Simulation summary

According to PBEsol, magnesium gallium selenide [No. 111] (remark: doubtful) has an average high-frequency dielectric constant of 6.976 and a long-wavelength index of refraction (isotropic average) of 2.641.
According to PBEsol, TaNbN2 [No. 25] has a V/N of 10.6 Å3/atom.
According to SevenNet-0+D3(BJ) (machine-learned potential), RbScSbH [No. 156] has a compression modulus of 22 GPa.
At the GFN1-xTB (tight binding) level, Si4GeSn3 [No. 25] shows a V/N of 25.7 Å3/atom.
At the vdW-DF2 level, BaSiTeO6 [No. 188] shows a V/N of 14.9 Å3/atom.
According to r²SCAN+D3(BJ), HfZrTiS6 [No. 146] has a hole conductivity effective mass (directional harmonic mean) of 0.695 mₑ.
According to HSE06, Ba2LaTaO6 [No. 148] (-1.2% (10-10) biaxial strain) (remark: without LO-TO splitting) has a highest Γ-point phonon frequency of 801 1/cm.
At the r²SCAN level, Ti3N4 [R-3m] (on the lattice of Hf3N4) shows a computed band gap Eg of 0.00 eV. Experiment gives unstrained Ti3N4 (phase not stated) an optical gap of 0.93 eV.
At the WC level, KBaAs [F-43m] shows a formation energy from the elements of -0.76 eV per atom.
At the LDA level, CdCuOS [P4/nmm] (+0.75% biaxial strain in the (100) plane) shows a mean density of states in a window of roughly ±0.2 eV centred on EF of 0.278 states/eV per atom.
According to TM, ScZrTi2Sb2 [No. 107] has a V/N of 20.3 Å3/atom.
According to HSE06, La2AgNiSb2 [No. 187] (remark: doubtful: it includes the strain energy of another functional's geometry) has a formation energy from the elements of -0.94 eV per atom.
At the rSCAN level, B2 VRu shows a mean density of states in a window of roughly ±0.2 eV centred on EF of 1.552 states/eV per atom and a ⟨vF⟩ of 3.137 10⁵ m/s.
According to HSE06, B5PAsSb3 [No. 160] (+0.75% (10-10) biaxial strain) has a computed band gap Eg of 1.03 eV.
At the HSE06 level, Sc2HfO [No. 194] shows a frequency of the lowest Γ-point optical mode (negative values denote imaginary frequencies) of 45.37 1/cm.
According to PBEsol, RbGdIn2I6 [No. 146] has a magnetization M of 0.70 Bohr magnetons per atom.